{"compound": "B diffusion along the Σ7 (21-30)[0001] symmetric tilt grain boundary in hcp Ru", "method": "PBEsol", "remark": "the same calculation in r2SCAN missed its lab check", "B interstitial migration barrier along [0001] [eV]": 1.24, "B interstitial migration barrier along [4-510] [eV]": 2.46}
{"compound": "B diffusion along the Σ5 (001) twist grain boundary in bcc W", "method": "PBEsol", "remark": "the same calculation in r2SCAN missed its lab check", "B interstitial migration barrier along [310] [eV]": 2.11, "B interstitial migration barrier along [-130] [eV]": 2.10}
{"compound": "bulk diffusion of B in fcc Ir", "method": "PBEsol", "remark": "the same calculation in r2SCAN missed its lab check", "activation energy for interstitial B migration [eV]": 2.50}